Simulation summary

According to r²SCAN, the (10-10) surface of Ba3Sc2WO9 in P-3m1 (remark: with the H2O split) has an adsorption energy of H2O on a metal or metalloid ion of -2.24 eV.
According to r²SCAN, brownmillerite In2O5Sr2 (0 1 0) (remark: with the H2O split) has an adsorption energy of H2O on a metal or metalloid ion of -2.44 eV.
At the r2SCAN+U level, orthorhombic scandium tungsten oxide ScWO4 (0 1 0) in Cmmm shows an adsorption energy of H2O on a metal or metalloid ion of -1.04 eV, an adsorption energy of CO on a metal or metalloid ion of -0.47 eV and an adsorption energy of CO on a metal or metalloid ion less that of H2O of 0.57 eV.
At the r²SCAN level, orthorhombic barium scandium oxide Ba2Sc2O5 (1 1 0) in Ima2 (on: cation) (remark: with the H2O split) shows an adsorption energy of H2O on a metal or metalloid ion of -2.54 eV.
According to r²SCAN, monoclinic strontium calcium titanium oxide Sr3CaTi4O12 (2 0 -1) in C2 has an adsorption energy of H2O on a metal or metalloid ion of -1.09 eV, an adsorption energy of NH3 on a metal or metalloid ion of -0.93 eV and an adsorption energy of H2O on a metal or metalloid ion less that of NH3 of -0.16 eV.
At the r²SCAN level, orthorhombic AgAsCdO4 (2 0 1) in Pnma (on: cation) shows an adsorption energy of H2O on a metal or metalloid ion of -0.98 eV, an adsorption energy of NH3 on a metal or metalloid ion of -1.26 eV and an adsorption energy of H2O on a metal or metalloid ion less that of NH3 of 0.28 eV.
According to r2SCAN+U, orthorhombic bismuth cobalt oxide BiCoO3 (0 1 1) in Pnma (remark: with the H2O split) has an adsorption energy of H2O on a metal or metalloid ion of -1.22 eV and an adsorption energy of H2O on a metal or metalloid ion less that of NH3 of -0.31 eV.
At the r²SCAN level, monoclinic ordered Hf0.5Zr0.5O2 (1 0 2) in P21 (remark: with the H2O split) shows an adsorption energy of H2O on a metal or metalloid ion of -1.53 eV and an adsorption energy of H2O on a metal or metalloid ion less that of NH3 of -0.02 eV.
At the r²SCAN level, trigonal BaGeO6Te (11-22) in P312 (on: cation) shows an adsorption energy of H2O on a metal or metalloid ion of -0.83 eV, an adsorption energy of NH3 on a metal or metalloid ion of -1.08 eV and an adsorption energy of H2O on a metal or metalloid ion less that of NH3 of 0.25 eV.
According to r²SCAN, monoclinic lithium tantalum oxide LiTa3O8 (0 0 1) in P21/c (remark: with the H2O split) has an adsorption energy of H2O on a metal or metalloid ion of -1.94 eV and an adsorption energy of H2O on a metal or metalloid ion less that of NH3 of -0.50 eV.
According to r²SCAN, the (001) surface of Ba3Zr2O7 in I4/mmm (remark: with the H2O split) has an adsorption energy of H2O on a metal or metalloid ion of -1.42 eV and an adsorption energy of H2O on a metal or metalloid ion less that of NH3 of -0.86 eV.
According to r²SCAN, orthorhombic B2BaO13S3 (0 1 0) in Pnma has an adsorption energy of H2O on a metal or metalloid ion of -0.81 eV, an adsorption energy of NH3 on a metal or metalloid ion of -0.86 eV and an adsorption energy of H2O on a metal or metalloid ion less that of NH3 of 0.06 eV.
According to r2SCAN+U with 1.1 eV on V, monoclinic hafnium vanadium oxide HfV2O6 (0 0 1) in C2/m (on: cation, u: V 1.1) (remark: with the H2O split) has an adsorption energy of H2O on a metal or metalloid ion of -0.70 eV and an adsorption energy of H2O on a metal or metalloid ion less that of NH3 of 0.37 eV.
At the r2SCAN+U level, monoclinic barium vanadium oxide Ba2VO4 (0 0 1) in P21/c shows an adsorption energy of H2O on a metal or metalloid ion of -1.10 eV, an adsorption energy of CO on a metal or metalloid ion of -0.47 eV and an adsorption energy of CO on a metal or metalloid ion less that of H2O of 0.63 eV.
According to r2SCAN+U, melilite CoGe2O7Sr2 (0 0 1) (on: cation) (remark: with the H2O split) has an adsorption energy of H2O on a metal or metalloid ion of -1.71 eV and an adsorption energy of H2O on a metal or metalloid ion less that of NH3 of -0.88 eV.
At the r2SCAN+U level, the (001) surface of K4CoMo3O12 in P-1 shows an adsorption energy of H2O on a metal or metalloid ion of -0.66 eV, an adsorption energy of NH3 on a metal or metalloid ion of -0.42 eV and an adsorption energy of H2O on a metal or metalloid ion less that of NH3 of -0.24 eV.
At the r²SCAN level, the (0001) surface of Sc6WO12 in R-3 shows an adsorption energy of H2O on a metal or metalloid ion of -0.84 eV, an adsorption energy of NH3 on a metal or metalloid ion of -0.81 eV and an adsorption energy of H2O on a metal or metalloid ion less that of NH3 of -0.03 eV.
At the r2SCAN+U level, monoclinic Ge2MoO6 (1 1 0) in C2/c shows an adsorption energy of H2O on a metal or metalloid ion of -0.56 eV, an adsorption energy of NH3 on a metal or metalloid ion of -0.78 eV and an adsorption energy of H2O on a metal or metalloid ion less that of NH3 of 0.22 eV.
According to r2SCAN+U, orthorhombic lanthanum molybdenum oxide La2Mo2O7 (0 1 0) in Pnnm (remark: with the H2O split) has an adsorption energy of H2O on a metal or metalloid ion of -1.13 eV and an adsorption energy of H2O on a metal or metalloid ion less that of NH3 of -0.26 eV.
At the r2SCAN+U level, trigonal potassium vanadium oxide K3V3O8 (0001) in P-3m1 shows an adsorption energy of H2O on a metal or metalloid ion of -0.90 eV, an adsorption energy of CO on a metal or metalloid ion of -0.17 eV and an adsorption energy of CO on a metal or metalloid ion less that of H2O of 0.73 eV.
According to r2SCAN+U, orthorhombic sodium vanadium oxide NaV2O4 (0 1 0) in Pmmn has an adsorption energy of H2O on a metal or metalloid ion of -1.10 eV, an adsorption energy of CO on a metal or metalloid ion of -0.35 eV and an adsorption energy of CO on a metal or metalloid ion less that of H2O of 0.75 eV.
At the r²SCAN level, monoclinic lead titanium oxide PbTi2O6 (1 0 -1) in C2/m (remark: with the H2O split) shows an adsorption energy of H2O on a metal or metalloid ion of -1.31 eV and an adsorption energy of H2O on a metal or metalloid ion less that of NH3 of 0.00 eV.
At the r²SCAN level, CaGeMgO4 olivine (1 0 0) (remark: with the H2O split) shows an adsorption energy of H2O on a metal or metalloid ion of -1.30 eV and an adsorption energy of H2O on a metal or metalloid ion less that of NH3 of -0.26 eV.
At the r2SCAN+U level, the (0001) surface of pyrophanite (MnO3Ti) shows an adsorption energy of H2O on a metal or metalloid ion of -0.88 eV, an adsorption energy of CO on a metal or metalloid ion of -0.46 eV and an adsorption energy of CO on a metal or metalloid ion less that of H2O of 0.42 eV.
According to r²SCAN, monoclinic lithium aluminum chromium oxide Li3Al2CrO6 (1 3 1) in C2/m has an adsorption energy of H2O on a metal or metalloid ion of -0.88 eV, an adsorption energy of CO on a metal or metalloid ion of -0.73 eV and an adsorption energy of CO on a metal or metalloid ion less that of H2O of 0.15 eV.
At the r2SCAN+U level, the (011) surface of Sc2VO5 in P1 shows an adsorption energy of H2O on a metal or metalloid ion of -1.43 eV, an adsorption energy of CO on a metal or metalloid ion of -0.60 eV and an adsorption energy of CO on a metal or metalloid ion less that of H2O of 0.83 eV.
At the r2SCAN+U level, the (10-11) surface of ErFe3(BO3)4 in R32 (remark: with the H2O split) shows an adsorption energy of H2O on a metal or metalloid ion of -1.38 eV and an adsorption energy of CO on a metal or metalloid ion less that of H2O of 0.79 eV.
At the r2SCAN+U level, tetragonal bismuth nickel oxide BiNiO4 (1 0 0) in I41md (remark: with the H2O split) shows an adsorption energy of H2O on a metal or metalloid ion of -1.42 eV and an adsorption energy of H2O on a metal or metalloid ion less that of NH3 of -0.07 eV.
At the r²SCAN level, triclinic As2K2MgMoO10 (1 1 0) in P1 (on: cation) shows an adsorption energy of H2O on a metal or metalloid ion of -1.23 eV, an adsorption energy of NH3 on a metal or metalloid ion of -1.29 eV and an adsorption energy of H2O on a metal or metalloid ion less that of NH3 of 0.06 eV.
At the r²SCAN level, A-type Gd2O3 (0001) (on: cation) shows an adsorption energy of H2O on a metal or metalloid ion of -0.64 eV, an adsorption energy of NH3 on a metal or metalloid ion of -0.66 eV and an adsorption energy of H2O on a metal or metalloid ion less that of NH3 of 0.02 eV.
At the r2SCAN+U level, tetragonal rubidium sodium chromium oxide RbNa2CrO4 (1 0 1) in I-42m shows an adsorption energy of H2O on a metal or metalloid ion of -0.95 eV, an adsorption energy of NH3 on a metal or metalloid ion of -0.69 eV and an adsorption energy of H2O on a metal or metalloid ion less that of NH3 of -0.25 eV.
At the r2SCAN+U level, orthorhombic vanadium oxide V2O3 (1 1 1) in Ibca (on: cation) (remark: with the H2O split) shows an adsorption energy of H2O on a metal or metalloid ion of -1.19 eV and an adsorption energy of CO on a metal or metalloid ion less that of H2O of 0.46 eV.